Computed values

| Compound | Symmetry | System | Functional | Averaged surface energy E_surf [J m⁻²] | Mean tensile surface stress averaged over in-plane directions [N/m] |
|---|---|---|---|---|---|
| YbRhSn | P-62m | (11-21) surface, ending in RhSn over Yb and, on the other side, ending in 2 Rh over 2 Yb | r²SCAN | 1.08 | 1.2 |